First-principles data

formula & symmetry & functional & states at the Fermi level [per eV per atom] \\
\hline
AuNiO2 & P63/mmc & r2SCAN+U & 0.52 \\
BaPdGaAl & R3m & r²SCAN & 0.61 \\
Fe2Si3 & P-3m1 & r²SCAN & 0.62 \\
MoTi5 & P-1 & r²SCAN & 1.10 \\
AsHPd2Sr & Cmcm & r²SCAN & 0.28 \\
Ti3Nb2Mo3 & Immm & r²SCAN & 1.27 \\
Ge5La8S & I-4 & r²SCAN & 0.70 \\
PdRu2Sc3 & P4/mmm & r²SCAN & 0.41 \\
AlMg3Pd3 & R-3m & r²SCAN & 0.43 \\
AsPTiZr & P-6m2 & r²SCAN & 0.33 \\
W2CoNi6 & C2/m & r²SCAN & 0.76 \\
ordered TiIn0.2Al0.8 & P4/mmm & r²SCAN & 0.79 \\
AuCa2Ir & P4/mmm & r²SCAN & 0.25 \\
NbPd2Pt3 & P21/m & r²SCAN & 0.54 \\
AgIrLa2 & Pnma & r²SCAN & 0.76 \\
Al4Pd3Pt & R3 & r²SCAN & 0.23 \\
Mg5NbRh6 & Cmmm & r²SCAN & 0.39 \\
Pd8Se & P-62m & r²SCAN & 1.11 \\
Fe2Hf4In5 & P2/m & r²SCAN & 0.40 \\
Y5AlSe4 & I4/m & r²SCAN & 0.31 \\
Cu2NiPt9 & P4/mmm & r²SCAN & 0.80 \\
CoO8Rh2Te & Cmmm & r2SCAN+U & 0.050 \\
PdTi2S4 & Fd-3m & r²SCAN & 0.22 \\
Al9Co3U2 & Cmcm & r²SCAN & 0.35 \\
In3Rh & Cmcm & r²SCAN & 0.32 \\
La2RuIr3As4 & P-4m2 & r²SCAN & 0.40 \\
MgPdSn2Sr & I-4m2 & r²SCAN & 0.39 \\
C5Hf5Nb & C2/m & r²SCAN & 0.26 \\
Cr7V3 & C2/m & r²SCAN & 0.66 \\
Ni2Pt3 & P-1 & r²SCAN & 0.83 \\
LaP6Pt4 & C2/c & r²SCAN & 0.32 \\
AgAuPt2 & R-3m & r²SCAN & 0.42 \\